Computed values

Q: What does r2SCAN give for nitrogen at a Σ3 (110) twist grain boundary in body-centered cubic molybdenum (interstitial, 4.75 solute atoms per nm²)?
A: The shortest N-Mo distance is 2.05 Å, the Bader charge of the N solute is -1.51 e and the expansion normal to the boundary, relative to the clean one is 0.22 Å.